First-principles data

SevenNet-0 (machine-learned potential) gives the (100) facet of TaCo3 (I4/mmm) (7.2-Å-thick slab) a surface formation energy of 2.27 J/m2. DFT-r2SCAN gives the (100) surface of LaOsGe3 (I4mm) (8.8 Å film) a surface formation energy of 1.21 J/m2. DFT-PBEsol predicts that the (100) surface of InGa3N4 (I-42m) (9.3 Å film) has a surface formation energy of 2.14 J/m2. DFT-PBEsol gives the (100) facet of Pd5Cu2Sb (I4/mmm) (10.1-Å-thick slab) a surface formation energy of 1.64 J/m2. DFT-PBEsol predicts that the (100) surface of GeO2 (Pnma) (7.2 Å film) has a surface formation energy of 1.13 J/m2. DFT-HSE06 predicts that the (010) facet of Si3CSn2 (Cm) (5.8-Å-thick slab) (remark: doubtful: it includes the strain energy of another functional's geometry) has a surface formation energy of 1.15 J/m2. DFT-PBEsol predicts that the (111) facet of L12 Pt3Sn (9.3-Å-thick slab) has a surface formation energy of 1.50 J/m2. DFT (LDA) predicts that the (100) surface of HfCoSi (I4/mmm) (9.2 Å film) (remark: doubtful: it includes the strain energy of another functional's geometry) has a surface formation energy of 2.78 J/m2. r2SCAN+rVV10 gives the (100) surface of SrPdAl3 (I4mm) (10.8 Å film) a surface formation energy of 1.24 J/m2. N12 predicts that the (001) facet of Ti3SiC (Pnma) (11.8-Å-thick slab) (remark: doubtful: it includes the strain energy of another functional's geometry) has a surface formation energy of 2.71 J/m2. DFT-PBEsol predicts that the (10-10) facet of CaY2Cu6 (P6/mmm) (6.3-Å-thick slab) has a surface formation energy of 1.47 J/m2. DFT-r2SCAN predicts that the (11-20) facet of silver indium diselenide (R3m) (6.5-Å-thick slab) has a surface formation energy of 0.28 J/m2. GAM gives the (10-10) facet of Ga2AlAs3 (P31m) (12.0-Å-thick slab) (remark: doubtful: it includes the strain energy of another functional's geometry) a surface formation energy of 0.50 J/m2. r2SCAN+rVV10 predicts that the (11-20) facet of BaNi3 (R-3m) (4.1-Å-thick slab) has a surface formation energy of 1.42 J/m2. DFT-PBEsol predicts that the (0001) facet of Fe3Pt (R-3m) (4.3-Å-thick slab) has a surface formation energy of 2.50 J/m2. MACE-MPA-0 (machine-learned potential) gives the (110) facet of MgNbOsGa (F-43m) (19.9-Å-thick slab) a surface formation energy of 1.56 J/m2.